Calculated properties

Task: estimate the rev-vdW-DF2 result for W$_{4}$PI (P4mm, #99).
Answer: V/N 18 Å³ per atom

Task: estimate the DFT (PBE) result for In$_{4}$FeCa (Cmcm, #63).
Answer: V/N 24 Å³ per atom

Q: What does DFT (PBE) give for RuCo (C2/m) (+0.75% uniaxial strain along [010])?
A: The V/N is 12 Å³ per atom.

Q: What does PBE+D3(BJ) give for Bi2SSeTe (R3m) (R3m ordering, 50% unlike pairs)?
A: The V/N is 29 Å³ per atom.